DFT results

- transition state 2 for aqueous-phase rupture of the Zr–O bond by HF plus H₃O⁺ in a Zr(OH)F₂-OZr(OH)₃ cluster representing ZrO₂, 3 further explicit waters, etchant at 1 mol/L, its parts already together, a path on which the metal first binds the new group; at this point: 2 H transfers: B3LYP-D4/C-PCM Zr-O distance (bond to the leaving group) 2.106 Å, magnitude of the imaginary frequency 395 cm-1